Computed values

Compound, Symmetry, System, Theory, Remark, Result
"bare Si(100), with buckled dimers (p(2×2))", -, "one impact of a neutral 5 eV F atom, incident along the normal, aimed at a point 0.1 Å from the highest Si atom, on a line that passes 0.10 Å from Si at the top and 1.82 Å from Si 1.4 Å below the top, slab at 0 K, depths below the host's highest atom, negative above it", r2SCAN molecular dynamics, "the total energy wasn't well conserved; one trajectory, not a mean", kinetic energy of the target slab 94.4 fs into the simulation 2.59 eV; kinetic energy of the target slab 127.4 fs into the simulation 2.23 eV; kinetic energy of the target slab 169.5 fs into the simulation 3.71 eV; kinetic energy of the target slab 217.5 fs into the simulation 3.14 eV; kinetic energy of the target slab 237.3 fs into the simulation 3.94 eV; kinetic energy of the target slab 297.3 fs into the simulation 4.24 eV
bare Ru(0001), -, "band of the wag of H bonded to Ru and Si (the higher in wavenumber of 2 such; one mode per cell) at the reacting site before the step SiH3* → SiH2* + H* (earlier: SiH4 dissociates at its bond to H), 1.0 nm² cell", rev-vdW-DF2, "such values missed their lab check in r2SCAN+rVV10; other bonds also changed, which the equation doesn't show", harmonic normal-mode frequency 367 cm⁻¹
wurtzite ZnO, No. 186, "rhenium substituting for zinc, most stable configuration of each charge state", DD-r2SCAN, not checked against measurements, "lowest of the three principal elastic dipole components, charge +2, Fermi level pinned to the VBM (positive = lattice dilation) 6.6 eV; middle eigenvalue of the elastic dipole tensor, charge state +2, EF at the valence band maximum (positive for lattice expansion) 10.7 eV; largest eigenvalue of the defect force-dipole tensor at charge +2, with the Fermi level at the valence band edge (positive when the defect expands the lattice) 17.6 eV"
amorphous In-Zn-O with In:Zn = 5:1, -, "Zn atom (bonded to 5 O; 3.77 Å from the defect) at an O vacancy (charge 0; the missing O was bonded to 3 In; nearest metals In at 1.8 Å, In at 1.9 Å, In at 2.2 Å, Zn at 3.4 Å and Zn at 3.5 Å)", r²SCAN, such values missed their lab check; a learned potential made the glass; it may ionize in a larger cell; includes a lasting rearrangement of the glass, nuclear quadrupole coupling constant C_Q of ⁶⁷Zn -20.7 MHz; η (EFG) 0.35
third transition state in the aqueous oxidation of the Si-Si bond of SiH(OH)2-SiH3 (a cluster model of silicon) by peracetic acid with HF, -, "3 further explicit waters, etchant at 1 mol/L, its parts already together, multistep oxidation; at this point: 2 Si-O bonds form, Si-Si breaks and O-O breaks", ωB97M-V/SMD//B3LYP-D4, -, Si-Si Wiberg bond order (bond to the leaving group) 0.70; IAO partial charge of the central Si 1.31 e; leaving-silicon IAO charge 0.36 e; Si-O WBO (bond being formed) 0.05
"unsupported (10-10) film of hexagonal (P-3m1) La2O3, 8 cation layers thick", -, "indices defined for lattice constants 3.9, 3.9, 6.1 Å, nothing adsorbed", r2SCAN+rVV10, not checked against measurements, E_surf (mean of both faces) 1.65 J/m²; relative energy vs. bulk hexagonal P-3m1 phase 307.3 meV per cation; vacuum-level difference ΔE_vac between the two sides (absolute value) 0.04 eV
"amorphous mixed oxide of indium, gallium and zinc in the atomic proportions 2:1:1", -, "O atom (bonded to 3 In; to 3 In and 1 Ga without the defect; 3.76 Å from the defect) at an O vacancy (charge +2; the missing O was bonded to 3 In and 1 Ga; nearest metals In at 2.2 Å, In at 2.3 Å, Ga at 2.4 Å, In at 2.5 Å and In at 3.3 Å)", r²SCAN, "not checked against measurements; a learned potential made the glass; without the cell's charged background, about 0.2 eV higher per unit of positive charge; with the core hole its sign may differ", initial-state O 1s core-level binding energy shift relative to the O average in the defect-free film -0.27 eV; initial-state oxygen 1s core-electron binding energy minus that of the same atom without the defect 0.08 eV
"Σ9 (221) symmetric tilt boundary about [1-10] in fcc Al, with Bi on an Al site", -, "Bi at one atom per 0.48 nm² of GB, loading along the GB normal at 0 K, no Poisson relaxation, 80-site bicrystal cell, narrowest dimension 5.6 Å, GB separation 14 Å, strain from clean bicrystal length L0, σ > 0 in tension", RPBE, "a rearranged structure's, as it has already given way in part", normal stress σn (ε = 6%) 2.7 GPa; normal stress σn (ε = 9%) 4.7 GPa; normal stress σn (ε = 12%) 6.1 GPa; normal stress σn (ε = 15%) 7.0 GPa; normal stress σn (ε = 16.5%) 7.3 GPa; normal stress σn (ε = 17.25%) 6.1 GPa
clean InAs(110), -, "etch step Br2(g) → Br (on 1 As) + Br (on 1 In) (Br2 breaking its Br-Br bond), periodic slab with a lateral area of 1.57 nm²", r2SCAN+rVV10, -, ΔE_ZPE of adsorption into the pre-reaction state 0.01 eV; ZPE correction to ΔE_rxn (product relative to separated reactants) 0.02 eV
Fe_i in a-SiCN:H ([H] = 39 at.%), -, "in the -1 charge state, mean over the most stable site of each cell", r²SCAN, the glass is a bond-switching model, Bader partial charge of iron 0.66 e; total spin moment M_tot 3 Bohr magnetons
"Si0.5Ge0.5(100) with OH on the Si atom and H on the Ge atom of every dimer, alternating sides along the row", -, "band of the symmetric Hf-Cl stretch of Cl bonded to Hf (one mode per cell) at the reacting site after the step O-H* + HfCl4 → O-HfCl3* + HCl, lateral cell size 1.2 nm²", PBEsol, one random arrangement of the alloy; the product may have lower forms, harmonic normal-mode frequency 361 cm⁻¹
the gas-phase protolysis MoHCp(CO)3 + HCl → MoHCl(CO)3 + CpH, -, -, r2SCAN-D4//ωB97X-D3(BJ), the same calculation in ωB97M-V missed its lab check on transition metals' reaction enthalpies, molar reaction enthalpy ΔrH at T = 298 K 119.9 kJ/mol
ScAl3, No. 221, "hydrogen atoms inserted at random interstitial positions, 2.9 for every 100 lattice sites, starting position chosen with an ML potential", PBEsol, the interstitials may not be on their most stable site, ΔE per interstitial on starting from the DFT-chosen site rather than the original one -0.05 eV
adsorbate-free β-Si3N4(0001), -, "C atom (in C2H5; bonded to 3 H and C; one of 2 alike) of reacted GaEt3 (split into C2H5Ga (on N) and 2 × C2H5 (on Si)), at a coverage of 0.67/nm²", HSE06 ΔSCF on r2SCAN+rVV10 geometries, "not checked against measurements; the surface is metastable, as it has a lower form; other products may be lower", C 1s CLS (zero at C attached to 3 H and C in gas-phase Et3Ga) -0.21 eV
α-Ga2O3, -, sulfur substituting for oxygen, r2SCAN with HSE06 band edges, an unsure finite-size correction, no-phonon line energy for electron trapping by the defect in charge state +5 3.12 eV; reorganisation energy λ for electron capture by a centre of charge +5 1.18 eV; average phonon energy ⟨ħω⟩ for electron trapping at a defect of charge +5 72 meV; classical ΔEb for nonradiative electron capture at charge +5 0.80 eV; photoluminescence linewidth at 300 K for recombination of a conduction-band electron with the defect in charge state +5 0.73 eV
La2Si2O7 with an amorphous structure, -, "reaction La-O + NH3 → La-NH2 + H-O of one molecule with one La-O bond, at a representative 2.68 Å La–O bond, with the attacked La coordinated by 7 O, and the leaving O by 1 Si and 3 La at 88°, 102° and 105° to that bond", r2SCAN+rVV10, this method missed its lab check on reaction energies; a learned potential made the glass; other bonds change too; the search is unsure in glasses with a metal; includes a lasting rearrangement of the glass, ΔEr with respect to the isolated gas molecule and the empty glass host (exothermic if < 0) 1.27 eV
zero-bias junction of w-Al0.75Y0.25N(0001) with N-terminated ZrN(111) on both sides, -, "8-cation-layer film, minority cations ordered in zigzag chains, rocksalt ZrN electrodes strained to the film lattice, monodomain", RPBE on r2SCAN+rVV10 geometries, the same calculation in r2SCAN+rVV10 missed its lab check; an electrode reconstructed; an interface reacted; includes any change in the interface's bonding, change in electron Schottky barrier height on polarization reversal (P away from minus toward the electrode) 0.77 eV
amorphous InGaZnO4 with a surface OH density of 6.9 nm⁻², -, "band of the twist of SiH2 bonded to two O (mixed with the torsion of OH bonded to Si; one mode per cell) at the reacting site after the step O-SiH2(NEt2)* + H2O → O-SiH2(OH)* + HNEt2 (earlier: SiH2(NEt2)2 binds at O-H and loses NEt2 as HNEt2), lateral cell size 1.2 nm²", rev-vdW-DF2, "not checked against measurements; one small patch, and a learned potential made the glass; the product may have lower forms", surface-normal component of the infrared intensity per cell 4.1 km/mol
bulk AlF3, R-3c, etch reaction AlF3(s) + 3 Hdmae(g) → Al(dmae)3(g) + 3 HF(g) (dmae = 2-dimethylaminoethoxide), rev-vdW-DF2//r2SCAN+rVV10, only r2SCAN+rVV10 has a lab check's verdict, ΔE_rxn per atom removed (overall reaction) 2.74 eV
interstitial H near the interface of ZrO2/SiO2 on Si(001), -, "2.7 Å into a-SiO2 from interface 3, where SiO2 meets ZrO2 (second interface), +1 charge: 1 O neighbour(s), -1 charge: 1 Si neighbour(s)", HSE06, one site in one model, "total spin magnetic moment (q = -1) 0.00 Bohr magnetons; d(H–Si), shortest bond of the H atom, q = -1 1.462 Å; IAO-based partial atomic charge on H at total charge -1 -0.16 e"
gas-phase dissociative ionization e⁻ + CoCp(SMe2) → CoCp⁺ + Me2S + 2 e⁻, -, -, PBE0-D3(BJ)//ωB97X-D3(BJ), not checked against measurements, thermochemical threshold Eth(0 K) 8.10 eV
IrO2, No. 136, "vacancy-mediated migration of silicon, substitutional on the Ir site, paired with V_Ir", r²SCAN, this method missed its lab check, activation energy of diffusion at a fixed vacancy concentration 4.32 eV
solid In(C8H18PS2)3 (C8H18PS2 has SMILES CC(C)CP(=S)([S-])CC(C)C), -, "molecular crystal, sp. gr. R-3, Z(primitive) = 2", r2SCAN+rVV10//rev-vdW-DF2, the same calculation in rev-vdW-DF2 missed its lab check on differences between like compounds; melting and decomposition are ignored, base-10 logarithm of the vapor pressure in Pa at 25 °C -15.5; base-10 logarithm of the vapor pressure in Pa at 275 °C 0.6; base-10 logarithm of the vapor pressure in Pa at 325 °C 2.1; base-10 logarithm of the vapor pressure in Pa at 375 °C 3.5; temperature at which the vapour pressure of the solid reaches 1 Torr 598 K
the reaction N2* → 2 N* on Mo(321) precovered with 12.6 NH per nm², -, 1.11 nm² cell, harmonic transition-state theory on r2SCAN+rVV10//rev-vdW-DF2, "the same calculation in rev-vdW-DF2 missed its lab check on clean surfaces' barriers; the barrier may be too high, as the path starts above the reactants' lowest state; the layer rearranges into a higher form than its reference, and a lower one may exist", "log10 of the forward rate constant in s⁻¹ at 200 °C 2.5; log10 of the forward rate constant in s⁻¹ at 300 °C 4.1; log10 of the forward rate constant in s⁻¹ at 400 °C 5.2; log10 of the reverse rate coefficient in s⁻¹ per surface site at 300 °C, for unit coverages of the reacting species -12.8"
product-side complex on the gas-phase ligand-exchange pathway from Al(CH3)2Cl + TiCl4 to Al(CH3)Cl2 + Ti(CH3)Cl3, -, multiplicity: singlet, r2SCAN-D4//ωB97X-D3(BJ), not checked against measurements, enthalpy at 298 K with respect to the infinitely separated reactants -56.8 kJ/mol
"hydroxylated α-cristobalite SiO2(101) (single silanols, 4.9 OH/nm²)", -, "reaction O-H* + TiCp(NMe2)3 → O-Ti(C5H5)(NMe2)2* + HNMe2 (first ligand exchange), periodic cell with a 1.63 nm² cross section", HSE06-D3(BJ)//r2SCAN+rVV10 with a ωB97M-V cluster correction, r2SCAN+rVV10 missed its lab check on barriers; a barrierless path may exist; a higher saddle may lie on the way; the saddle covers only a later part of the step; the saddle covers only part of the step, ΔE‡_rev (adsorbed products → TS) 0.28 eV
hexagonal GaN, -, "germanium substituting for gallium next to a nitrogen vacancy, charge +1, spin 1/2, about C3v symmetry, nucleus: N with 1 Ge at 1.92 Å and 3 Ga at 1.97 Å, 1.92 Å from the atom with the most spin, mean of 3 alike", HSE06, -, smallest-magnitude principal value of the ¹⁴N hyperfine tensor 20.3 MHz; intermediate-magnitude principal value of the ¹⁴N hyperfine tensor 20.4 MHz; largest-magnitude principal component of the nitrogen-14 hyperfine interaction 30.3 MHz; core polarisation term of the ¹⁴N isotropic HFCC -2.90 MHz
amorphous In-Ga-Zn oxide (In:Ga:Zn = 1:3:6), -, "O atom (neighbours Zn at 1.97 Å (which has 4 O), Zn at 1.98 Å (3 O), Zn at 2.03 Å (4 O), In at 2.14 Å (3 O); 3.14 Å from the defect) at an O vacancy holding one H (charge 0; as H on metal; the missing O was bonded to 4 Zn; nearest metals Zn at 1.8 Å, Zn at 2.2 Å, Zn at 2.8 Å, Zn at 2.9 Å and In at 3.4 Å)", HSE06 on r2SCAN geometries, a learned potential made the glass; it may ionize in a larger cell; this form is never the stable one in HSE06, s-projected atomic spin population (PAW sphere) 0.015 electrons; α minus β p-electron population in the atom's PAW sphere 0.082 electrons
aqueous [WOF2(OH)2]⁻ ion, -, "TBP, 2S+1 = 2", B3LYP-D4/C-PCM with 12 explicit outer waters, -, average tungsten–fluorine bond length 1.988 Å; ⟨r(W–O_oxo)⟩ 1.730 Å; mean tungsten–oxygen distance for coordinated OH⁻ 1.951 Å; number of H-bonds donated by the solute to the outer waters 2; number of hydrogen bonds donated to the solute by outer-shell water molecules 7
gaseous GaBr3(py), -, name: tribromo(pyridine)gallium, G0W0@ωB97X-D3(BJ)//ωB97X-D3(BJ), -, "EB of occupied level 1 (numbered from the HOMO, degenerate levels grouped) 10.0 eV"
HNMe2 adsorbed on bare rutile GeO2(110), -, molecularly adsorbed at 0.93 per nm², r2SCAN+rVV10, -, net charge of the adsorbed species by Bader partitioning 0.22 e; change in vacuum level on adsorption -1.24 eV
O vacancy with added H and F near the interface of orthorhombic Hf0.5Zr0.5O2(100) on amorphous SiO2, -, "0.7 Å from interface 1, on the orthorhombic Hf0.5Zr0.5O2 side", r²SCAN, one site in one model; its depth differs with its charge; not checked against measurements, "energy released on binding free H and F atoms, with the system held at charge 0 throughout 9.25 eV"